wurtzite AlN with Gd on 8.33% of the cation sites, (0001) film at +2% biaxial strain, one quasi-random Al44Gd4N48 cell, single domain | r2SCAN+rVV10 | clamped-ion piezoelectric constant e33: -0.37 C/m² | internal-strain part of the piezoelectric constant e33: 2.39 C/m² | clamped-ion elastic constant C33: 406 GPa
zirconium-doped Pca2_1 HfO₂ (50% of cation sites) with the dopants filling neighbouring cation planes perpendicular to the polar c axis successively, zero stress, Hf₁₆Zr₁₆O₆₄ supercell, single domain, axis 1 ∥ long axis, axis 3 ∥ P (fluorite reference) | r2SCAN+rVV10 | clamped-ion piezoelectric constant e33: 0.64 C/m² | internal-strain part of the piezoelectric constant e33: -2.15 C/m² | clamped-ion elastic constant C33: 439 GPa
wurtzite Al₀.₇₅Sc₀.₂₅N alloyed with Zn and Hf at 8.33% and 8.33% of the cation sites, respectively, fully relaxed, single Al₂₈Sc₁₂Hf₄Zn₄N₄₈ SQS, single domain | r2SCAN+rVV10 | clamped-ion piezoelectric constant e33: -0.56 C/m² | internal-strain part of the piezoelectric constant e33: 3.13 C/m² | clamped-ion elastic constant C33: 365 GPa
wurtzite Al₀.₆₇Sc₀.₃₃N:Mg (12.5% of cation sites) with compensating N vacancies (4.17% of N sites), fully relaxed, single Al₂₆Sc₁₆Mg₆N₄₆ SQS, single domain | r2SCAN+rVV10 | clamped-ion piezoelectric constant e33: -0.31 C/m² | internal-strain part of the piezoelectric constant e33: 3.12 C/m² | clamped-ion elastic constant C33: 328 GPa
HfO₂:Si (Pca2₁, Si on 6.25% of cation sites), (001) film, -1% biaxial strain, Hf₃₀Si₂O₆₄ SQS cell, single domain, axis 1 = long axis, axis 3 ∥ P (fluorite reference) | r2SCAN+rVV10 | clamped-ion piezoelectric constant e33: 0.56 C/m² | internal-strain part of the piezoelectric constant e33: -2.17 C/m² | clamped-ion elastic constant C33: 479 GPa
HfO₂ in the polar orthorhombic Pca2_1 structure with La replacing 12.5% and Ce replacing 6.25% of the cations, charge-balanced by vacancies on 3.12% of the O sites, 0 GPa, Hf₂₆La₄Ce₂O₆₂ quasirandom supercell, single configuration, single domain, 1-axis on the long axis, 3-axis on the polarization vector as defined from cubic fluorite | r2SCAN+rVV10 (remark: the polar phase is strongly distorted) | clamped-ion piezoelectric constant e33: 0.39 C/m² | internal-strain part of the piezoelectric constant e33: -1.10 C/m² | clamped-ion elastic constant C33: 420 GPa
wurtzite-structure GaN with 6.25% of its cation sites occupied by B, fully relaxed, single Ga₄₅B₃N₄₈ SQS, single domain | r2SCAN+rVV10 | clamped-ion piezoelectric constant e33: -0.86 C/m² | internal-strain part of the piezoelectric constant e33: 1.56 C/m² | clamped-ion elastic constant C33: 484 GPa
wurtzite AlN alloyed with Mg and V at 8.33% and 4.17% of the cation sites, respectively, fully relaxed, single Al₄₂Mg₄V₂N₄₈ SQS, single domain | r2SCAN+rVV10 | clamped-ion piezoelectric constant e33: -0.48 C/m² | internal-strain part of the piezoelectric constant e33: 2.04 C/m² | clamped-ion elastic constant C33: 445 GPa